Computed values

Within r2SCAN+rVV10, a gain peak (mostly the O-H stretch of OH bonded to Si) in the infrared difference spectrum (after less before, reacting groups only, field normal to the surface, 20 cm-1 line width) of the step O-HfCl3* + iPrOH → O-HfCl2(OiPr)* + HCl (earlier: HfCl4 binds at O-H and loses Cl as HCl) on α-cristobalite SiO2(101) with 4.9 single silanols per nm² (1.6 nm² cell) (remark: not checked against measurements; the product may have lower forms) is found to have an IR band strength gained per cell, quoted for a single line with the same peak height of 3.2 km/mol. A gain peak (mostly the O-H stretch of hydrogen-bonded OH bonded to two Hf; the lower in wavenumber of 2 such) in the infrared difference spectrum (after less before, reacting groups only, field normal to the surface, 20 cm-1 line width) of the step O-H* + MoO2Cl2 → O-MoO2Cl* + HCl on hydroxylated monoclinic HfO2(001), with 7.6 bridging OH per nm² (1.1 nm² cell) was studied in r2SCAN+rVV10 (remark: not checked against measurements; the product may have lower forms), where its IR band strength gained per cell, quoted for a single line with the same peak height equals 2.7 km/mol. Within r2SCAN+rVV10, a gain peak (mostly the scissor of NH2 bonded to Si) in the infrared difference spectrum (after less before, reacting groups only, field normal to the surface, 20 cm-1 line width) of the step N-H* + SiMe3Cl → N-SiMe2Cl* + CH4 on β-Si3N4(0001) with 6.0 NH2 and 6.0 NH per nm² (1.5 nm² cell) (remark: not checked against measurements; the product may have lower forms) is found to have an IR band strength gained per cell, quoted for a single line with the same peak height of 7.4 km/mol. A gain peak (mostly the antisymmetric C-H stretch of CH3 bonded to Ga) in the infrared difference spectrum (after less before, reacting groups only, field normal to the surface, 20 cm-1 line width) of the step GaMe3 → GaMe2* + Me* on clean Ir(111) (simulation cell of 1.0 nm²) was studied in r2SCAN+rVV10 (remark: not checked against measurements; the product may have lower forms), where its IR band strength gained per cell, quoted for a single line with the same peak height equals 4.3 km/mol.